formula & symmetry & functional & remark & result \\
\hline
hexagonal AuAgI$_{2}$ & No. 194 & PBEsol & - & elastic stiffness coefficient c$_{11}$ 26.36 GPa; elastic stiffness coefficient c$_{12}$ 16.84 GPa; elastic stiffness coefficient c$_{13}$ 29.10 GPa; elastic stiffness coefficient c$_{33}$ 111.2 GPa; elastic stiffness coefficient c$_{44}$ 0.06 GPa \\
rhombohedral AgBa$_{2}$Si & No. 160 & PET-OMAD-S (machine-learned potential) & - & elastic stiffness coefficient c$_{11}$ 50.18 GPa; elastic stiffness coefficient c$_{12}$ 6.74 GPa; elastic stiffness coefficient c$_{13}$ 0.43 GPa; elastic stiffness coefficient c$_{33}$ 0.50 GPa; elastic stiffness coefficient c$_{44}$ -0.28 GPa \\
trigonal GaLaSi$_{2}$ & No. 164 & PET-MAD-S 1.6 (machine-learned potential) & - & elastic stiffness coefficient c$_{11}$ 110.8 GPa; elastic stiffness coefficient c$_{12}$ 41.72 GPa; elastic stiffness coefficient c$_{13}$ 51.81 GPa; elastic stiffness coefficient c$_{33}$ 109.5 GPa; elastic stiffness coefficient c$_{44}$ -44.59 GPa \\
YGa3Al2N6 & P-4m2 & PET-OMAD-S (machine-learned potential) & doubtful: the cell is unstable against strain in DFT & elastic stiffness coefficient c$_{11}$ 313.1 GPa; elastic stiffness coefficient c$_{12}$ 57.60 GPa; elastic stiffness coefficient c$_{13}$ 136.7 GPa; elastic stiffness coefficient c$_{33}$ 225.2 GPa; elastic stiffness coefficient c$_{44}$ -122.7 GPa \\
CdZnOS & P4/nmm & MACE-MPA-0 (machine-learned potential) & - & elastic stiffness coefficient c$_{11}$ 1.54 GPa; elastic stiffness coefficient c$_{12}$ 216.2 GPa; elastic stiffness coefficient c$_{13}$ 35.74 GPa; elastic stiffness coefficient c$_{33}$ 83.00 GPa; elastic stiffness coefficient c$_{44}$ 13.92 GPa \\
trigonal Be$_{2}$MgSb$_{2}$ & No. 164 & PET-OMat-S (machine-learned potential) & doubtful: the cell is unstable against strain in DFT & elastic stiffness coefficient c$_{11}$ 97.61 GPa; elastic stiffness coefficient c$_{12}$ 39.85 GPa; elastic stiffness coefficient c$_{13}$ 34.64 GPa; elastic stiffness coefficient c$_{33}$ 93.10 GPa; elastic stiffness coefficient c$_{44}$ -25.71 GPa \\
cubic GaPtRuGe & No. 216 & PBEsol & doubtful: the cell is unstable against strain in DFT & elastic stiffness coefficient c$_{11}$ 152.9 GPa; elastic stiffness coefficient c$_{12}$ 231.6 GPa; elastic stiffness coefficient c$_{44}$ 49.89 GPa \\
PbCdSTe & P3m1 & PET-OMAD-S (machine-learned potential) & doubtful: the cell is unstable against strain in DFT & elastic stiffness coefficient c$_{11}$ 51.03 GPa; elastic stiffness coefficient c$_{12}$ 25.13 GPa; elastic stiffness coefficient c$_{13}$ 18.47 GPa; elastic stiffness coefficient c$_{33}$ 49.34 GPa; elastic stiffness coefficient c$_{44}$ -14.65 GPa \\
trigonal Zn$_{2}$CaSe$_{3}$ & No. 156 & PET-OMat-S (machine-learned potential) & doubtful: the cell is unstable against strain in DFT & elastic stiffness coefficient c$_{11}$ 63.08 GPa; elastic stiffness coefficient c$_{12}$ 31.69 GPa; elastic stiffness coefficient c$_{13}$ 28.08 GPa; elastic stiffness coefficient c$_{33}$ 89.33 GPa; elastic stiffness coefficient c$_{44}$ -10.15 GPa \\
trigonal Cu$_{2}$ZnBaP$_{2}$ & No. 164 & PET-OMat-S (machine-learned potential) & doubtful: the cell is unstable against strain in DFT & elastic stiffness coefficient c$_{11}$ 108.5 GPa; elastic stiffness coefficient c$_{12}$ 81.31 GPa; elastic stiffness coefficient c$_{13}$ 47.10 GPa; elastic stiffness coefficient c$_{33}$ 118.4 GPa; elastic stiffness coefficient c$_{44}$ -171.4 GPa \\
trigonal ZnAu$_{3}$Sc$_{2}$ & No. 164 & PBEsol & doubtful: the cell is unstable against strain in DFT & elastic stiffness coefficient c$_{11}$ 106.5 GPa; elastic stiffness coefficient c$_{12}$ 174.3 GPa; elastic stiffness coefficient c$_{13}$ 80.11 GPa; elastic stiffness coefficient c$_{33}$ 194.0 GPa; elastic stiffness coefficient c$_{44}$ -4.11 GPa \\
HfPdCuSn2 & I-4m2 & PBEsol & doubtful: the cell is unstable against strain in DFT & elastic stiffness coefficient c$_{11}$ 109.3 GPa; elastic stiffness coefficient c$_{12}$ 135.2 GPa; elastic stiffness coefficient c$_{13}$ 109.4 GPa; elastic stiffness coefficient c$_{33}$ 162.3 GPa; elastic stiffness coefficient c$_{44}$ 30.64 GPa \\
trigonal Al$_{3}$InN$_{3}$Sb & No. 156 & rVV10 & doubtful: the cell is unstable against strain in DFT & elastic stiffness coefficient c$_{11}$ 228.6 GPa; elastic stiffness coefficient c$_{12}$ 90.75 GPa; elastic stiffness coefficient c$_{13}$ 15.43 GPa; elastic stiffness coefficient c$_{33}$ 85.01 GPa; elastic stiffness coefficient c$_{44}$ -53.42 GPa \\
PdAuSn & I4mm & SevenNet-0 (machine-learned potential) & - & elastic stiffness coefficient c$_{11}$ 114.3 GPa; elastic stiffness coefficient c$_{12}$ 100.5 GPa; elastic stiffness coefficient c$_{13}$ 102.3 GPa; elastic stiffness coefficient c$_{33}$ 188.9 GPa; elastic stiffness coefficient c$_{44}$ 0.28 GPa \\
rhombohedral AlAuSe$_{2}$ & No. 166 & PET-OMat-S+D3(BJ) (machine-learned potential) & - & elastic stiffness coefficient c$_{11}$ 86.87 GPa; elastic stiffness coefficient c$_{12}$ 32.70 GPa; elastic stiffness coefficient c$_{13}$ 42.39 GPa; elastic stiffness coefficient c$_{33}$ 271.9 GPa; elastic stiffness coefficient c$_{44}$ -4.72 GPa \\
tetragonal AuV & No. 129 & PET-OMat-S (machine-learned potential) & - & elastic stiffness coefficient c$_{11}$ 169.9 GPa; elastic stiffness coefficient c$_{12}$ 146.8 GPa; elastic stiffness coefficient c$_{13}$ 119.9 GPa; elastic stiffness coefficient c$_{33}$ 155.3 GPa; elastic stiffness coefficient c$_{44}$ -43.04 GPa \\